| Compound | Space group | System | Method | Result | experiment |
|---|---|---|---|---|---|
| B2 ScPt | Pm-3m | - | LDA | elastic tensor component C44 61.35 GPa; Poisson's ratio (Hill) 0.374; v_L (polycrystal) 4.351 km s⁻¹; speed of sound (shear waves, polycrystal) 1.950 km s⁻¹; elastic-constant Debye temperature T_D 255.1 K | Debye temperature 227 K (CsCl type, calorimetric, extrapolated to 0 K) |
| ordered Sn0.5Si0.5O2 | P-421m | at the lattice parameters of SnGeO4 | PET-MAD-S 1.6+D3(BJ) (machine-learned potential) | elastic tensor component C44 110.0 GPa; Poisson's ratio (Hill) 0.200; v_L (polycrystal) 7.417 km s⁻¹; speed of sound (shear waves, polycrystal) 4.544 km s⁻¹; elastic-constant Debye temperature T_D 680.1 K | - |
| Pb2ZnSe3 (lead zinc selenide) | P-3m1 | - | LDA | elastic tensor component C44 31.92 GPa; Poisson's ratio (Hill) 0.354; v_L (polycrystal) 3.384 km s⁻¹; speed of sound (shear waves, polycrystal) 1.609 km s⁻¹; elastic-constant Debye temperature T_D 187.3 K | - |
| HfTaNbC3 | I4mm | - | SevenNet-l3i5 (machine-learned potential) | elastic tensor component C44 130.4 GPa; Poisson's ratio (Hill) 0.254; v_L (polycrystal) 6.581 km s⁻¹; speed of sound (shear waves, polycrystal) 3.779 km s⁻¹; elastic-constant Debye temperature T_D 549.5 K | - |
| PbSi2N4 | I-42d | - | SevenNet-0 (machine-learned potential) | elastic tensor component C44 85.59 GPa; Poisson's ratio (Hill) 0.334; v_L (polycrystal) 6.043 km s⁻¹; speed of sound (shear waves, polycrystal) 3.016 km s⁻¹; elastic-constant Debye temperature T_D 437.5 K | - |
| ordered Na0.5Li0.5S | P3m1 | ordered P3m1 structure with 75% unlike-atom pairs | MACE-MPA-0 (machine-learned potential) | elastic tensor component C44 6.93 GPa; highest Γ-point phonon frequency of the simulation cell 458.7 cm⁻¹; total energy with respect to the P3m1 configuration with 50% unlike-atom pairs -19.08 meV per atom; Poisson's ratio (Hill) 0.320; v_L (polycrystal) 4.530 km s⁻¹; speed of sound (shear waves, polycrystal) 2.332 km s⁻¹ | - |
| NaYPb2O6 (sodium yttrium lead oxide) | P4/mmm | - | SevenNet-l3i5 (machine-learned potential) | elastic tensor component C44 29.96 GPa; Poisson's ratio (Hill) 0.331; v_L (polycrystal) 4.991 km s⁻¹; speed of sound (shear waves, polycrystal) 2.506 km s⁻¹; elastic-constant Debye temperature T_D 339.4 K | - |
| LaBiS3 (lanthanum bismuth sulfide) | P3m1 | - | PET-OMat-S (machine-learned potential) | elastic tensor component C44 23.14 GPa | - |